DFT results

the gas-phase reaction ZnH(NHtBu) → Zn + tBuNH2 was studied in ωB97M-V//PBE0-D3(BJ) (remark: not checked against measurements; spin-contaminated), where its activation enthalpy at 298 K (one step) equals 271.9 kJ/mol, its Gibbs energy of activation at 298 K and 1 bar (one step) equals 271 kJ/mol, its Gibbs energy of activation at 500 K and 1 bar (one step) equals 270 kJ/mol and its Gibbs energy of activation at 700 K and 1 bar (one step) equals 271 kJ/mol.